DFT results

Crystal	Case	Method	Remark	Result
the reaction HCOOH* → HCOO* + H* on Ru(0001) precovered with 2.0 CH2CHCHCH2 per nm²	1.02 nm² cell	optB88-vdW//rev-vdW-DF2	the same calculation in rev-vdW-DF2 missed its lab check on clean surfaces' barriers	transition-state energy relative to the adsorbed reactant 0.12 eV; reverse activation energy relative to the separately adsorbed products 1.10 eV; TS energy shift, covered minus clean surface, gas-referenced -0.30 eV
dissociation of adsorbed CHCHO into adsorbed CHCO and H on Ir(100)	-	rev-vdW-DF2	this method missed its lab check; the saddle has no imaginary mode on a rigid slab; the saddle is mainly another motion than the bond's breaking	transition-state energy relative to the adsorbed reactant 0.59 eV